DFT results

At the r²SCAN+D3(BJ) level, the point defect Al(Hg) in Ag₂HgSiSe₂Te₂ [#5] (substitution level 1/4) (remark: doubtful) shows a net spin moment of the cell of 0.462 μB and a largest spin moment on one atom of 0.073 μB.

At the DFT-PBEsol level, the point defect S(N) in UNCl [#129] (substitution level 1/8) shows a net spin moment of the cell of 16.99 μB and a largest spin moment on one atom of 1.691 μB.

At the DFT-PBEsol level, Cl substituting for O (site 4 of 4) in BaSnTi2O6 [P4mm] (1 in 24) (remark: doubtful: the moment doesn't fit the electron count, so bands are partly filled on this k-mesh) shows a net spin moment of the cell of 0.556 μB and a largest spin moment on one atom of 0.128 μB.

According to WC, vanadium at the Ti position in BaAg₂TiF₈ [#10] (substitution level 1/4) has a net spin moment of the cell of 1 μB and a largest spin moment on one atom of 0.950 μB.

At the DFT-r2SCAN level, Te substituting for I in Li2YO6I [R-3] (1 in 4) shows a net spin moment of the cell of 1 μB and a largest spin moment on one atom of 0.145 μB.

According to BEEF-vdW, the point defect V(Ti)⁰ in Cr₂TiO₄ [#15] (28-atom supercell) has a net spin moment of the cell of 0.001 μB and a largest spin moment on one atom of 3.354 μB.

According to DFT-r2SCAN, the point defect O(Cl) in K₃YCl₆ [#148] (substitution level 1/24) has a net spin moment of the cell of 1 μB and a largest spin moment on one atom of 0.870 μB.

According to DFT (LDA), the point defect Ge(As) (site 1 of 4) in CdAl₄As₄Se [#160] (substitution level 1/16) (remark: doubtful: the moment doesn't fit the electron count, so bands are partly filled on this k-mesh) has a net spin moment of the cell of 0.556 μB and a largest spin moment on one atom of 0.223 μB.